Calculated properties

transition structure for MoO(OH)Br2Cl formation by gas-phase addition of HCl to MoO2Br2, singlet path | ωB97X-D3(BJ) | r(H–Cl) for the bond being broken: 1.62 Å | MBO of the breaking H–Cl bond: 0.42 | forming Mo–Cl bond length: 2.74 Å | Mayer bond order (MBO) of the Mo–Cl bond being formed: 0.54 | forming H–O bond length: 1.17 Å | Mayer bond order (MBO) of the H–O bond being formed: 0.50
first-order saddle point on the gas-phase reaction path from HfCl4 + Si(OOH)(OSiH3)3 to Hf(OOSi(OSiH3)3)Cl3 + HCl, singlet path; second reactant: a molecular model of a hydroperoxide; surface modeled: silica | ωB97X-D3(BJ) (remark: another of the model's groups binds in the highest saddle, which may lie too low) | forming H–Cl bond length: 1.41 Å | Mayer bond order (MBO) of the H–Cl bond being formed: 0.70
the transition state of the gas-phase silylation MoOCl4 + SiH2Cl2 → MoO(SiHCl2)Cl3 + HCl, singlet path | ωB97X-V | forming H–Cl bond length: 1.68 Å | Mayer bond order (MBO) of the H–Cl bond being formed: 0.33
the product complex of the gas-phase reaction SiCl3(CH2CH2CH3) + Si(OH)(NH2)3 → Si(NH2)3(OSiCl2(CH2CH2CH3)) + HCl, singlet; second reactant: a molecular model of a silanol on nitride; surface modeled: silicon nitride | ωB97X-D3(BJ) | r_H–Cl (bond formed during the reaction): 1.37 Å | H–Cl Mayer BO (bond made in the reaction): 0.81
the reactant complex of the gas-phase protolysis GeCl4 + N2H4 → GeCl3NHNH2 + HCl, singlet | ωB97X-D3(BJ) | r_H–Cl (bond formed during the reaction): 2.61 Å | H–Cl Mayer BO (bond made in the reaction): 0.04
the gas-phase reaction HCl + Si(O)(OSiH3)2 → SiCl(OH)(OSiH3)2, second reactant: a molecular model of a silanone, which is an Si=O; surface modeled: silica | ωB97X-D3(BJ) | H–Cl bond distance (reacting bond, first reactant): 1.28 Å | MBO of the reacting H–Cl bond in reactant 1: 0.99
the transition state of the gas-phase protolysis WCl5 + N2H4 → W(NH2NH)Cl4 + HCl, doublet path, step 1 of 2 | ωB97X-D3(BJ) | r_H–Cl (bond formed during the reaction): 2.03 Å | H–Cl Mayer BO (bond made in the reaction): 0.22
reactant-side complex in the gas-phase protolytic ligand exchange TaCl5 + (CH3)3CNH2 → Ta((CH3)3CNH)Cl4 + HCl, singlet | ωB97X-D3(BJ) | r_H–Cl (bond formed during the reaction): 2.74 Å | H–Cl Mayer BO (bond made in the reaction): 0.00